Simulation summary

1. CsTmCoS3 (Cmcm): r2SCAN+rVV10 shifted to the HSE06 gap long-wavelength refractive index 2.20, ε∞ 4.86, index of refraction at 589 nm 2.35, double refraction at long wavelengths 0.234, birefringence (λ = 589 nm) 0.364, lowest photon energy with direct absorption coefficient α_dir ≥ 1 μm⁻¹ 2.54 eV
2. C8H7BaNO5 (P-1, triclinic): r2SCAN+rVV10 elastic stiffness constant C24 -5.6 GPa, elastic stiffness constant C25 5.9 GPa, elastic stiffness constant C26 -13.4 GPa, elastic stiffness constant C34 2.5 GPa, elastic stiffness constant C35 18.4 GPa, elastic stiffness constant C36 -3.7 GPa
3. RbSnS3 (P-1, triclinic), Mössbauer signal from 119Sn nuclei: r2SCAN+rVV10 chemical isomer shift of tin relative to SnO2 or CaSnO3 1.23 mm/s, quadrupole splitting (QS) at the Sn site 0.45 mm/s, electric field gradient (EFG) Vzz at tin nuclei -5.34 ×10²¹ V/m², Sn-site field-gradient asymmetry parameter 0.33
4. Ca2CrF6 (P42/mnm, tetragonal): HSE06 max. abs. magnetic moment per Cr atom (within atomic spheres) 3.19 Bohr magnetons